Calculated properties

compound, space group, system, theory, remark, result
MgO, Fm-3m, "V_Mg–Ga_Mg center, charge +2, spin 3/2, about C2v symmetry, nucleus: Ga with 6 O at 1.97 to 2.10 Å, part of the defect, 3.58 Å from the atom with the most spin", DFT-HSE06, the isotropic part lacks core polarization, ⁶⁹Ga principal hyperfine coupling constant (smallest in magnitude) -1.42 MHz; ⁶⁹Ga principal hyperfine coupling constant (second largest in magnitude) -1.88 MHz; largest-magnitude principal value of the ⁶⁹Ga hyperfine tensor -2.06 MHz
an extra Ni atom in amorphous Ta3N5, -, "charge 0, mean over cells' lowest sites", PBEsol on r2SCAN geometries, not checked against measurements; a learned potential made the glass; charge or spin leaves the guest in some cells; an electronic state is unsure, solution energy referenced to bulk Ni -0.21 eV; solution energy relative to a free Ni atom -5.67 eV
RuSi, Pm-3m, "Mo dissolved, Δμ_i ≤ 0 and vacancy E_f ≥ 0 as the only bounds on the rich limits, no limits from other compounds", PBEsol on r2SCAN geometries, the same calculation in r2SCAN missed its lab check; may not be converged with the cell's size; this route is in doubt, "Q (V_Ru mechanism, equilibrium, Ru-rich, from the most stable site) 5.23 eV; equilibrium activation energy for diffusion by the Ru vacancy mechanism, relative to its most stable site (Si-rich limit) 4.31 eV"
pristine NiAl(110), -, "ordered monolayer of the phosphonic acid C4H11O3P (R-PO(OH)2 → RPO3H* + ½ H2, R = butyl), surface density 3.46 molecules per nm², 2 in each cell", rev-vdW-DF2, this kind of calculation missed its lab check; such tilts were far too large, mean chain tilt from the substrate normal 47 degrees
3C-SiC, F-43m, "Co on Si's site, net spin 1 μB at charge 0 and 2 μB at charge -1, in a metastable form at charge -1", DFT-r2SCAN, such values missed their lab check, "ΔE_rel at q = 0, initial geometry q = -1 0.31 eV; Huang–Rhys factor in charge state 0, starting from the geometry of charge state -1 5.7; effective vibrational energy ħΩ of the charge 0 state along the 0/-1 configuration coordinate 46 meV; ΔE_rel at q = -1, initial geometry q = 0 0.32 eV; Huang–Rhys factor in charge state -1, starting from the geometry of charge state 0 5.4; effective vibrational energy ħΩ of the charge -1 state along the 0/-1 configuration coordinate 50 meV"
IrAl, Pm-3m, "vacancy-assisted nickel migration, substituting for Al, as a complex with a vacant Al site", DFT-r2SCAN, this method missed its lab check; the ideal crystal is unstable in this method; may not be converged with the cell's size, extrinsic diffusion activation energy (fixed vacancy concentration) 2.90 eV
the reaction Al(CH3)2Cl* → Al(CH3)Cl* + CH3* on Al-terminated RuAl(100) precovered with 1.9 chd per nm², -, "1.61 nm² cell, chd: 1,3-cyclohexadiene", rev-vdW-DF2, this method missed its lab check on clean surfaces' barriers, E_a from the adsorbed reactant 0.97 eV; apparent activation energy relative to the gas-phase reactant -0.86 eV
bare TiO2 rutile (110) surface, -, "C atom (in C5HF6O2; bonded to 3 F and C; one of 2 alike) of reacted hexafluoroacetylacetone (enol) (split into C5HF6O2 (on Ti) and H (on O)), surface concentration Γ = 0.87 nm⁻²", HSE06 ΔSCF on r2SCAN+rVV10 geometries, not checked against measurements; other products may be lower, "core-level C 1s binding-energy shift relative to C bonded to 3 F and C in gaseous Hhfac, a mean over 2 such atoms -1.01 eV"
"Nb_W+Cl_S complex, two substituents on neighbouring sites, in isolated free-standing monolayer 2H-WS2", -, -, rev-vdW-DF2, such values missed their lab check, acceptor ionization energy (1-/0) 2.17 eV; (1-/0) acceptor level below the conduction band -0.30 eV; ε(0/-1) − E_vac -3.76 eV
hexagonal La2O3, P-3m1, "N_O–F_O center, charge -1, spin 1/2, on the O site with 6 La at a mean 2.73 Å and the O site with 4 La at a mean 2.39 Å, about Cs symmetry, nucleus: N with 4 La at 2.30 to 2.40 Å, part of the defect, 4.63 Å from the atom with the most spin", DFT-HSE06, this charge is never the stable one; the defect's images may have set the spin's place, isotropic hyperfine parameter A_iso of ¹⁴N 0.67 MHz; ¹⁴N dipolar HFCC A_dip (A∥ = A_iso + 2A_dip) 1.74 MHz; C_Q(¹⁴N) 0.94 MHz; η_EFG 0.72; net spin within the atom's Voronoi cell 0.060 electrons; integrated s spin density inside the atomic PAW sphere 0.001 electrons
regular Si-Si bond with added 2 H near the interface of SiO2 on relaxed Si0.5Ge0.5(001), -, "0.7 Å deep in Si0.5Ge0.5, measured from interface 2", DFT-HSE06, one site in one model; not checked against measurements, binding energy (positive if bound) relative to 2 separate atoms of interstitial H 8.6 Å into the Si0.5Ge0.5 (Fermi level at the VBM of Si0.5Ge0.5) 2.24 eV; binding energy (positive if bound) relative to 2 separate atoms of interstitial H 8.6 Å into the Si0.5Ge0.5 (Fermi level at mid-gap of Si0.5Ge0.5) 2.79 eV; binding energy (positive if bound) relative to 2 separate atoms of interstitial H 8.6 Å into the Si0.5Ge0.5 (Fermi level at the CBM of Si0.5Ge0.5) 1.86 eV
gas-phase metathesis of W(CH3)6 with SiH3N(CH3)2 to form W(N(CH3)2)(CH3)5 and SiH3CH3, -, -, PBE0-D3(BJ)//ωB97X-D3(BJ), not checked against measurements, 298 K activation enthalpy for the singlet channel measured from the separated-reactant asymptote 144.2 kJ/mol
amorphous In-Ga oxide (In:Ga = 1:1), -, "O atom (bonded to 2 In and 1 Ga; 2.05 Å from the defect) at an O vacancy (charge +2; the missing O was bonded to 2 In and 2 Ga; nearest metals Ga at 2.0 Å, Ga at 2.1 Å, In at 2.4 Å, In at 2.5 Å and Ga at 3.2 Å)", DFT-r2SCAN, "not checked against measurements; a learned potential made the glass; without the cell's charged background, about 0.2 eV higher per unit of positive charge; with the core hole its sign may differ", "O 1s binding energy shift in the initial-state approximation, relative to the O mean in the pristine film 0.11 eV; initial-state oxygen 1s core-electron binding energy minus that of the same atom without the defect 0.34 eV"
bare Ta(110), -, "reaction OMe* + H* → MeOH (ligand's removal by adsorbed hydrogen; following MeOH → OMe* + H*), 1.23 nm² cell", r2SCAN+rVV10, not checked against measurements, "barrier height 2.70 eV; reverse barrier height with respect to the products in their adsorbed state 0.04 eV; max(E_j − E_i) over all states i and later states j of the reaction path, including the desorbed state 3.77 eV"
Si0.5Ge0.5(100)-(2×1) at 1 ML H coverage (one H on each dimer atom), -, "band of the antisymmetric Hf-N stretch of N bonded to two C and Hf (mixed with the rock of CH3 bonded to C; one mode per cell) at the reacting site after the step Si-H* + Hf(NEtMe)4 → Si-Hf(NEtMe)3* + HNEtMe, 1.2 nm² surface cell", rev-vdW-DF2, one random arrangement of the alloy; the product may have lower forms, harmonic vibrational frequency 563 1/cm
"ring adsorbate cyclo[C(CH3)(SiCl3)CHCHCHCH] on ScSi(010) (Sc/Si-terminated, c < a < b)", -, -, rev-vdW-DF2, "this method missed its lab check; some starts fell apart, so it may be short-lived", "E_ads (negative if bound) -1.48 eV; formation energy referenced to gas-phase CH4, SiH4, HCl and H2 2.55 eV"
cubic Y2O3, Ia-3, "V_Y–Ge_Y center, charge -1, spin 1/2, on the Y site with 6 O at a mean 2.28 Å and the Y site with 6 O at a mean 2.28 Å, about C1 symmetry, nucleus: O with 4 Y at 2.20 to 2.33 Å, 2.89 Å from the atom with the most spin", DFT-HSE06, this charge is never the stable one, isotropic hyperfine interaction with the oxygen-17 nucleus -6.79 MHz; anisotropic part b of the ¹⁷O hyperfine interaction (A∥ = a_iso + 2b) -4.77 MHz; ¹⁷O nuclear quadrupole coupling e²Qq/h 0.71 MHz; η_EFG 0.59; net spin within the atom's Voronoi cell 0.025 electrons; integrated s spin density inside the atomic PAW sphere 0.001 electrons
"indium zinc oxide (amorphous, 1 In per 3 Zn)", -, "O atom (bonded to 1 In and 3 Zn; 3.40 Å from the defect) at an O vacancy with one H 3.9 Å away (charge -1; as H on metal; the missing O was bonded to 1 In and 3 Zn; the metals nearest to the vacant site are Zn at 1.5 Å, Zn at 1.7 Å, Zn at 1.8 Å, Zn at 2.6 Å and Zn at 2.9 Å)", LAK on r2SCAN geometries, "such values missed their lab check; a learned potential made the glass; metals trap two of the electrons, and in HSE06 such forms are almost never as stable as charge +1", NQCC C_Q for ¹⁷O -2.30 MHz
H-terminated GaP(001)-(2×2), -, "reaction Zn(C2H5)2(g) + H* → ZnC2H5* + C2H6(g) (exchange with a surface group; the molecule's C atom bonds to the surface group's H atom, and the rest of the molecule stays on the surface) at a surface P atom, H coverage of one per dimer, A = 1.18 nm²", HSE06-D3(BJ)//r2SCAN+rVV10, "its k-points omit Γ, so the gap may be too wide", slab LUMO energy relative to vacuum after the reaction step (any gaseous product removed) -2.71 eV
amorphous SiO2 surface carrying 4.1 × 10¹⁴ OH/cm², -, "band of the bend of OH bonded to Si (mixed with the Si-O stretch of OH bonded to Si; 2 modes per cell) at the reacting site before the step O-H* + O-HfI3* → (O)2HfI2* + HI (earlier: HfI4 binds at O-H and loses I as HI), 1.5 nm² surface cell", DFT-PBEsol, "not checked against measurements; one small patch, and a learned potential made the glass; rough, from few k-points", "infrared band strength per cell, summed over the two in-plane axes 500 km/mol"
bare monoclinic HfO2(-111), -, "O atom (in C4H9O; bonded to C, and to Hf of the surface) of reacted tBuOH (split into C4H9O (on Hf) and H (on O)), coverage 0.76 per nm²", r2SCAN ΔSCF on r2SCAN+rVV10 geometries, not checked against measurements; other products may be lower, core-level O 1s binding-energy shift (relative to O bonded to H and C in gaseous tBuOH) -2.68 eV; initial-state part of the O 1s shift (relative to O bonded to H and C in gaseous tBuOH) -0.17 eV; final-state (screening) part of the O 1s shift (relative to O bonded to H and C in gaseous tBuOH) -2.51 eV
"shorted FeCAP made of (001)-oriented Pca21 Hf0.5Zr0.5O2 and (111)-oriented, tantalum-terminated TaN electrodes", -, "8 cation planes thick, ordered alloy, rock-salt TaN strained to fit the film, abrupt single-domain model, polarization counted from cubic fluorite, with 1 O added for each outermost cation at its top interface, polarized away from the top interface", PBEsol on r2SCAN+rVV10 geometries, not checked against measurements, out-of-plane electric field E_z inside the film (negative if antiparallel to P) 4.8 MV/cm
ordered Ga0.75Al0.25P, P-43m, "point defect Mo_Ga, alloy with ordered site occupancies", DFT-r2SCAN, -, "minimum Mo–P interatomic distance in charge state +1 2.39 angstrom; off-center distance of the Mo dopant, charge state +1 0.01 angstrom; minimum Mo–P interatomic distance in charge state 0 2.37 angstrom; off-center distance of the Mo dopant, charge state 0 0.01 angstrom; minimum Mo–P interatomic distance in charge state -1 2.35 angstrom; off-center distance of the Mo dopant, charge state -1 0.01 angstrom"
"O3 adsorbed on GaN(0001), with H on three in four of the top Ga atoms", -, "coverage 0.95 per nm², intact", r2SCAN+rVV10, "not checked against measurements; the gap nearly closes, so it's sensitive to the cell and method; the slab has an unscreened polarization field; at best metastable, as a reacted form is lower in r2SCAN+rVV10; a bond of the surface opens", adsorption energy E_ads (negative = exothermic) -1.58 eV
bare β-Si3N4(0001), -, "band of the rock of CH3 bonded to C (mixed with the rock of CH3 bonded to N; rock of CH2 bonded to C and N; the highest in wavenumber of 3 such; 2 modes per cell) at the reacting site after the step Hf(NEtMe)4 → Hf(NEtMe)3* + NEtMe*, 1.5 nm² cell", rev-vdW-DF2, such values missed their lab check in r2SCAN+rVV10; the product may have lower forms, harmonic freq. (intensity-weighted avg.) 1184 1/cm
rutile GeO2, P42/mnm, "Tc on Ge's site, net spin 1 μB at charge +2 and 2 μB at charge +1", HISS, such values missed their lab check, "spectral width of the emission at T = 0 K (e⁻ capture, initial q = +2) 0.58 eV"
amorphous InGaZnO_x (In/Ga/Zn molar ratio 2/3/1), -, "O atom (bonded to 3 In and 1 Zn; 3.93 Å from the defect) at an O vacancy holding one H (charge +1; as H on metal; the missing O was bonded to 1 In, 1 Ga and 1 Zn; nearest metals In at 1.7 Å, Zn at 2.1 Å, Ga at 2.4 Å, In at 3.2 Å and In at 3.4 Å)", DFT-r2SCAN, "not checked against measurements; a learned potential made the glass; includes a lasting rearrangement of the glass; without the cell's charged background, about 0.2 eV higher per unit of positive charge; with the core hole its sign may differ", "O 1s binding energy shift in the initial-state approximation, relative to the O mean in the pristine film -0.54 eV; initial-state oxygen 1s core-electron binding energy minus that of the same atom without the defect -0.29 eV"
dissociation of adsorbed Co(CH2CHCH2)(CO)3 into Co(CH2CHCH)(CO)3* and H* on Si-terminated CoSi2(111) bearing 6.1 CH2CHCH2 per nm², -, supercell area of 1.49 nm², harmonic transition-state theory on rev-vdW-DF2, "this method missed its lab check on clean surfaces' barriers; the surface itself rearranges; may be too fast, as any rise to the separated fragments isn't counted", "log10(k_f/s⁻¹) at 200 °C -11.5; log10(k_f/s⁻¹) at 300 °C -7.5; log10(k_f/s⁻¹) at 400 °C -4.6; common logarithm of the reaction probability per surface collision from the gas phase at 300 °C, layer blocking not included -20.8"
S at the (10-13)[1-210] symmetric tilt grain boundary in hcp Ru, -, "substituting for Ru, 1.5 solute atoms per nm²", LAK + Landauer transport, the same calculation in r2SCAN missed its lab check on pure metals' clean boundaries; may not be converged, solute contribution to the specific grain boundary resistance 0.081 fΩ m²; area-normalized resistance 0.399 fΩ m²; electron reflection coefficient R (mean) 41.5 %; ballistic Landauer conductance per unit area 1.038 ×10¹⁵ S/m²
clean (111) surface of copper, -, "C atom (bonded to 3 H and N; one of 6 alike) of intact adsorbed P(NMe2)3, surface concentration Γ = 1.14 nm⁻²", RPBE ΔSCF on r2SCAN+rVV10 geometries, "its lab check passed, but had no case like this; the hole is probably overscreened in this small cell", C 1s core-level binding energy relative to E_F (calibrated against one experimental peak) 285.63 eV
"Si(110), with one H on each top Si atom", -, "etch step (*Si)(*SiH)2Si• + SF6(g) → (*Si)(*SiH)2SiF + SF5(g) (the dangling bond taking F from SF6), 1.25 nm² cell", HSE06-D3(BJ)//r2SCAN+rVV10, not checked against measurements, pre-reaction adsorption energy (negative = favorable) -0.18 eV; ΔE_rxn with reactants and products at infinite separation -1.35 eV; adsorbed product complex energy with respect to the isolated reactants -1.60 eV; desorption energy of the gas-phase product 0.25 eV
AlN(10-10) surface with one OH on every surface Al atom and one H on every surface N atom, -, "etch step *Al + *NH + HF(g) + HF(g) → *Al-F + *NH-H + HF(g) (HF splitting its H-F bond over Al and NH, with a second HF as the proton's relay), cell area 0.93 nm²", r2SCAN+rVV10, "other bonds change too; the saddle covers only a later part of the step; the surface is metastable, as it has a lower form", "Al-F distance at the transition state (a bond that the reaction forms) 2.61 Å; F-H distance at the transition state (a bond that the reaction forms) 1.12 Å; N-H distance at the transition state (a bond that the reaction forms) 1.02 Å; transition-state F-H bond length, shorter of the two bonds broken 1.17 angstrom; F···H distance in the TS, longer of the two bonds that break 1.97 angstrom"